{"formula": "the reaction NH3* + O* → NH2* + OH* on Ru(10-11)", "xc": "r2SCAN+rVV10//rev-vdW-DF2", "remark": "not checked against measurements", "ΔE of reaction with adsorbates at infinite separation [eV]": 0.05}
{"formula": "surface reaction CCHCHCHCC_ads → CCHCHCHC_ads + C_ads over Rh(111)", "xc": "rev-vdW-DF2", "remark": "not checked against measurements", "ΔE of reaction with adsorbates at infinite separation [eV]": -0.44}
{"formula": "reaction CH2NH2* → CHNH2* + H* on Si-terminated ZrSi2(021) (axes c < a < b)", "xc": "r2SCAN+rVV10//rev-vdW-DF2", "remark": "not checked against measurements", "ΔE of reaction with adsorbates at infinite separation [eV]": 0.26}
{"formula": "PF2O* → PFO* + F* on Ir(111)", "xc": "RPBE//rev-vdW-DF2", "remark": "not checked against measurements", "ΔE of reaction with adsorbates at infinite separation [eV]": 0.72}
{"formula": "NH2NH* → NHNH* + H* on Cu(111)", "xc": "rev-vdW-DF2", "remark": "not checked against measurements", "ΔE of reaction with adsorbates at infinite separation [eV]": 0.73}
{"formula": "reaction cyclo[CH(SiI3)CHCHCHCH]* → cyclo[CH(SiI2)CHCHCHCH]* + I* on Si-terminated C49-TiSi2(021) (axes a < c < b)", "xc": "optB88-vdW//rev-vdW-DF2", "remark": "not checked against measurements", "ΔE of reaction with adsorbates at infinite separation [eV]": -0.89}
{"formula": "H loss from SiH3Cl* to give SiH2Cl* and H* on the Si-terminated (112) facet of tetragonal-phase MoSi2 already carrying 14.5 F adatoms per nm²", "case": "supercell area of 1.24 nm²", "xc": "rev-vdW-DF2", "remark": "not checked against measurements; the surface itself rearranges; the layer rearranges into a higher form than its reference, and a lower one may exist; the layer has a lower arrangement that the search missed; may include a further rebuilding of the surface", "ΔE of reaction with adsorbates at infinite separation [eV]": 0.01}
{"formula": "the reaction RuCl2(CO)3* + SiI3* → RuCl(CO)3* + SiClI3* on Ru/Si-terminated CsCl-type RuSi(110)", "xc": "optB88-vdW//rev-vdW-DF2", "remark": "this method puts whole depositions too far uphill", "ΔE of reaction with adsorbates at infinite separation [eV]": 1.01}